aqueous reaction GeH₃-OH + HF₂⁻ (Ge–O bond scission), 3 additional explicit water molecules, 1 M etchant, associative mechanism | PBE0-D3(BJ)/SMD//B3LYP-D4 (remark: this method missed its lab check; the change with temperature is unreliable; rough, as its top isn't a saddle) | lg(k/s⁻¹) per bond from Eyring theory at 80 °C and c(etchant) = 1 mol/L: 3.3
wurtzite AlN with Gd on 33.3% of the cation sites, (0001) film at -3% biaxial strain, one quasi-random Al32Gd16N48 cell, lowest unconstrained path found for polarization reversal in 48 formula units | HSE06 on r2SCAN+rVV10 geometries (remark: not checked against measurements; the path passes a structure below both polar states) | polarization switching barrier: 8.5 meV per formula unit
B-Ta2O5 (C2/c), Pt on Ta's site | r2SCAN with HSE06 band edges (remark: spin-orbit coupling matters here, and is left out; less sure for a partly filled d or f shell; a charge may not be stable; the host's gap is unsure) | E(+/2+) - E_VBM: 0.96 eV | E_CBM - E(+/2+): 3.78 eV | E(0/+) - E_VBM: 1.18 eV | E_CBM - E(0/+): 3.57 eV | E(2−/−) - E_VBM: 3.62 eV | E_CBM - E(2−/−): 1.12 eV
gaseous InH(NMe2)2⁺, doublet, cation of: bis(dimethylamido)hydridoindium | ωB97X-D3(BJ) | lowest Hirshfeld spin population (N_α − N_β) of one dimethylamido ligand: 0.02 | maximum Hirshfeld spin population on a single dimethylamido ligand: 0.97
HfCo₂Si₂ (No. 139) | TASK (remark: not checked against measurements) | areal ballistic conductance for transport normal to the (001) plane: 0.748 ×10¹⁵ S/m² | areal ballistic conductance for transport normal to the (100) plane: 0.500 ×10¹⁵ S/m² | areal ballistic conductance for transport normal to the (110) plane: 0.478 ×10¹⁵ S/m² | areal ballistic conductance for transport normal to the (101) plane: 0.531 ×10¹⁵ S/m² | areal ballistic conductance for transport normal to the (111) plane: 0.506 ×10¹⁵ S/m² | ⟨G/A⟩ in the ballistic limit, averaged over all plane normals: 0.587 ×10¹⁵ S/m²
charge-compensated wurtzite Al₀.₆₇Sc₀.₃₃N with 2.08% of the cation sites and 2.08% of the N sites vacant, zero external stress, random alloy modelled by one Al₃₁Sc₁₆N₄₇ SQS | PBEsol | piezoelectrically stiffened longitudinal sound velocity along the c axis: 8.07 km/s
the aqueous equilibrium [Ta(OH)4(H2O)2]⁺ ⇌ [TaO(OH)3(H2O)2] + H⁺ | LC-ωPBE-D3(BJ)/SMD//B3LYP-D4 with no outer waters and a literature proton hydration energy (remark: the same calculation in ωB97M-V/SMD missed its lab check; the method's mean absolute error on like measurements is 4.1 log units) | −log₁₀ K_a (T = 25 °C): 4.7
H-covered Si(001)-2×1, strained by −3.0% in its plane, reaction Ge (second layer) + Si (top layer) → Ge (top layer) + Si (second layer) (direct exchange between the top two layers; the two bonded atoms swap places directly, with no adatom or vacancy to help), 2.22 nm² cell | HSE06-D3(BJ)//r2SCAN+rVV10 with a ωB97M-V cluster correction (remark: not checked against measurements) | barrier height: 3.59 eV | E_a,rev: 3.47 eV
methylated amorphous SiO2 (a model of SiOCH), with 2.8 Si-CH3 and 1.4 OH per nm², reaction [C2H3O2]* + RuCpEt(CO)2 → [C2H3O2]Ru(C5H5)Et(CO)* + CO (RuCpEt(CO)2 = dicarbonyl(cyclopentadienyl)(ethyl)ruthenium) at a full inhibitor layer of acetic acid (bound by AcOH + OH* → C2H3O2* + H2O; 0.7 per nm²), 1.45 nm² cell, gas at 10 Pa | transition-state theory on r2SCAN+rVV10 (remark: not checked against measurements; an unconfirmed saddle; one patch of a glass that a learned potential made; the slab may have a lower form; with estimated vibrations) | common logarithm of the net per-site reaction rate in s⁻¹ at 150 °C, competition from other reactions ignored: -25.3 | common logarithm of the net per-site reaction rate in s⁻¹ at 250 °C, competition from other reactions ignored: -20.8 | common logarithm of the net per-site reaction rate in s⁻¹ at 350 °C, competition from other reactions ignored: -17.7
sublimation of solid Ru₃(CO)₁₂ to gaseous Ru₃(CO)₁₂, molecular crystal, SG P21/c, 4 f.u./primitive cell | rev-vdW-DF2 (remark: this method missed its lab check on differences between like compounds; this functional's sublimation energies depend on the pseudopotentials) | static sublimation energy without vibrational contributions: 110.0 kJ mol⁻¹ | ΔH_sub(298 K): 104.0 kJ mol⁻¹ | E(unrelaxed isolated molecule) − E(crystal per molecule): 121.0 kJ mol⁻¹ | ΔE_intra (crystal conformation → relaxed gas-phase conformation): -11.0 kJ mol⁻¹
N on O's site in amorphous Ga-Zn oxide (Ga:Zn = 2:1), at an O site originally bonded to Ga at 1.84 Å, Ga at 1.86 Å, Ga at 1.89 Å | DD-PBE0 (remark: a learned potential made the glass; not checked against measurements, and a related check on crystals missed; a single hole may be bound too weakly; one site in one model) | effective correlation energy U: 0.42 eV
Si(100)-(2×1), with one F on each dimer atom, etch step (*Si)2(*SiF)SiF + HF(g) → (*Si)2SiF2 + *SiHF (HF breaking the Si-Si dimer bond; doped with P; P in place of a subsurface Si, two bonds from the site), 1.18 nm² cell | rev-vdW-DF2//r2SCAN+rVV10 (remark: not checked against measurements; a state is metallic, and so sensitive to the k-mesh) | reactant adsorption energy (negative if bound): -0.35 eV
gas-phase reaction Al(CH3O)Cl2 → Al(HCHO)Cl2 + H | a collision-limit estimate on CCSD(T)//PBE0-D3(BJ) with Lindemann falloff (remark: not checked against measurements) | log10 of the upper-bound rate coefficient in s⁻¹ (300 °C, 100 Pa N₂ buffer gas): -19.1
gaseous SnCl2(OH)2, name: dichlorodihydroxotin | binary-encounter-Bethe (BEB) theory on Hartree-Fock orbitals with an ωB97M-V threshold (remark: not checked against measurements) | total ionization cross section at an incident electron energy of 15 eV: 0.785 Å² | total ionization cross section at an incident electron energy of 20 eV: 3.44 Å² | total ionization cross section at an incident electron energy of 30 eV: 7.43 Å² | total ionization cross section at an incident electron energy of 50 eV: 11.0 Å² | total ionization cross section at an incident electron energy of 70 eV: 11.9 Å² | total ionization cross section at an incident electron energy of 100 eV: 11.8 Å²
CH₂CC(a) → CHCC(a) + H(a) on the Ir(211) facet | optB88-vdW//rev-vdW-DF2 (remark: not checked against measurements) | reaction energy E_rxn, non-interacting separate adsorbates: 0.41 eV
SiH₃Br_ads → SiH₂Br_ads + H_ads on silicon-terminated NbSi₂(101̄2) | rev-vdW-DF2 (remark: this method missed its lab check; it probably has a faster way to split; the top lies below the separated reactants or products) | activation barrier relative to the adsorbed reactant: -0.05 eV | apparent activation energy relative to the gas-phase reactant: -1.06 eV